Calculated properties

Q: What does DD-RSH-CAM give for an As substitutional on P (As_P) in CaO8P2Sr2 in #166 (1 in every 8 substituted)?
A: The calculated width of the largest electronic gap close to E_F is 9.484 eV and the calculated E_LUMO − E_HOMO is 9.484 eV.

Q: What does HSEsol give for Bi substituting for Te in InGa3TeSe3 in P3m1 (1 in 4)?
A: The calculated width of the largest electronic gap close to E_F is 0.318 eV and the calculated E_LUMO − E_HOMO is 0.000 eV.

Q: What does HISS give for a neutral Te vacancy (site 1 of 3) in Zn4STe3 in P1 (32-atom cell)?
A: The calculated width of the largest electronic gap close to E_F is 2.149 eV and the calculated E_LUMO − E_HOMO is 2.149 eV.

Q: What does HSEsol give for the (001) facet of IrN2Sr2 in #139 (6.2 Å thick film) (remark: doubtful: it includes the strain energy of another functional's geometry)?
A: The surface energy γ is 0.83 J/m^2.

Task: estimate the r²SCAN result for AsCdSbSn in #160.
Answer: unit-cell parameter a 4.476 Å, c-axis lattice parameter 21.89 Å, theoretical density 5.609 g/cc, mean NN distance 2.662 Å and smallest interatomic separation 2.573 Å

Task: estimate the vdW-DF result for CrHfP in #189.
Answer: N(E) within ~0.4 eV of E_F 0.658 states/eV per atom

Task: estimate the r²SCAN result for a Pt substitutional on Ag (Pt_Ag) in chalcopyrite AgGaS2 (1 in every 8 substituted).
Answer: unit-cell parameter a 5.751 Å, c-axis lattice parameter 10.28 Å, mean distance between the dopant and its 4 nearest neighbours 2.412 Å and ΔV/V (per-atom volumes) -1.171 %

Task: estimate the r²SCAN result for a neutral vacant Nb site (Va_Nb) in AlCoMo3Nb3 in #146 (calculated in a cell of 32 atoms).
Answer: mean radial shift ⟨Δr⟩ of the defect's first neighbours (negative if inward) -0.022 Å and greatest distance moved by any host atom 0.164 Å

Q: What does PET-OMAD-S (machine-learned potential) give for a Ge substitutional on Te (Ge_Te) in rock-salt SnTe in #225 (1 in every 16 substituted)?
A: The substitution energy E_sub is 1.27 eV.

Task: estimate the PET-OMat-S (machine-learned potential) result for a neutral vacant Ga site (Va_Ga) (site 3 of 7) in As4Ga7Sb3 in #8 (28-atom supercell, referenced to the pure elements).
Answer: E_form 2.46 eV

Q: What does r²SCAN give for a neutral Ga vacancy (5-fold site) in La2Pd4Ga3Si in C222 (30-atom cell, from the pure elements)?
A: The E_form is 1.92 eV.

Q: What does optB88-vdW give for a Sb substitutional on In (Sb_In) in h-InO3Y (1 in every 6 substituted) (remark: doubtful: it includes the strain energy of another functional's geometry)?
A: The substitution energy E_sub is 1.56 eV.

Task: estimate the r2SCAN+SOC result for In3La3RhSi2 in #157.
Answer: N(E) within ~0.4 eV of E_F 0.395 states/eV per atom

Q: What does r2SCAN+SOC give for a Cu substitutional on Au (Cu_Au) in AuSr2 in #140 (1 in every 8 substituted) (remark: doubtful: it includes the strain energy of another functional's geometry)?
A: The substitution energy E_sub is 1.83 eV.

Q: What does HSE06+D3(BJ) give for a Sr substitutional on Na (Sr_Na) in H6Na2O6Pt in #147 (25% Sr doping)?
A: The calculated width of the largest electronic gap close to E_F is 2.994 eV, the calculated E_LUMO − E_HOMO is 0.000 eV, the total magnetization of the cell is 1 Bohr magnetons and the maximum spin magnetic moment on a single atom is 0.655 Bohr magnetons.

Q: What does HSE give for the (100) surface of Cu2InAlS2Se2 in C2 (11.0 Å film)?
A: The mean NN distance is 2.339 Å, the extent of the slab's atomic coordinates along the surface normal is 11.19 Å and the smallest interatomic separation is 2.209 Å.

Q: What does vdW-DF-cx give for the (10-10) facet of IrRu2 in #164 (9.4 Å thick film)?
A: The N(E) within ~0.2 eV of E_F is 1.378 states/eV per atom.

Task: estimate the PET-OMat-S (machine-learned potential) result for AgAlCo2 in #156.
Answer: enthalpy of formation 0.09 eV atom⁻¹

Q: What does GGA-PBEsol give for the (001) surface of LaO3 in Cmcm (8.3 Å film)?
A: The E_vac − E_VBM is 4.28 eV.

Q: What does HSE give for the (110) surface of TiAu3Zn2 in P4/mmm (6.5 Å film)?
A: The calculated bandgap is 0.00 eV.

Q: What does GGA-PBEsol give for the (110) facet of AlMoTaTi in #99 (11.5 Å thick film)?
A: The WF is 4.83 eV.

Q: What does SevenNet-0 (machine-learned potential) give for a neutral vacant O site (Va_O) (next to 2 Ti) in CaIrO8Ti2 in #65 (24-atom supercell, referenced to the pure elements)?
A: The E_form is 0.35 eV.

Task: estimate the HSE result for the (11-20) surface of YCuSi in P63/mmc (4.1 Å film).
Answer: EA 3.41 eV

Task: estimate the r²SCAN result for a Te substitutional on Br (Te_Br) (site 1 of 2) in AuBr3Cs4 in #65 (1 in every 12 substituted).
Answer: total magnetization of the cell 1 Bohr magnetons

Task: estimate the GGA-PBEsol result for PrRu2P2 in I4/mmm.
Answer: calculated bandgap 0.00 eV

Q: What does HSE give for Zr5IrGa2 in I4/mmm (remark: doubtful: it includes the strain energy of another functional's geometry)?
A: The enthalpy of formation is -0.48 eV atom⁻¹.

Task: estimate the HSE result for a slab model of the (001) surface of Au2Ba3Ge4 (thickness ≈ 9 Å, indices referred to the ordered cell, Ca substituted for the outermost Ba).
Answer: calculated bandgap 0.00 eV

Q: What does HSE give for the (100) facet of BaO3RhSr in #12 (19.6 Å thick film)?
A: The N(E) within ~0.2 eV of E_F is 0.284 states/eV per atom.

Task: estimate the GGA-PBEsol result for a slab model of the (110) surface of ordered Ta2W0.5Mo0.5 (thickness ≈ 9 Å, Cr substituted for the outermost W).
Answer: N(E) within ~0.2 eV of E_F 0.953 states/eV per atom and spin polarization near E_F -2.59 %

Task: estimate the HSE result for an Ag substitutional on Si (Ag_Si) in C54 Si2Ti in #70 (1 in every 24 substituted).
Answer: substitution energy E_sub 2.62 eV

Task: estimate the HSE result for a Mg substitutional on Ca (Mg_Ca) in CaS2Sc in #166 (1 in every 7 substituted) (remark: doubtful: it includes the strain energy of another functional's geometry).
Answer: substitution energy E_sub 1.82 eV

Q: What does r2SCAN+D3(BJ)-ATM give for the (10-11) facet of O6SnTi2 in #162 (12.4 Å thick film)?
A: The EA is 4.85 eV.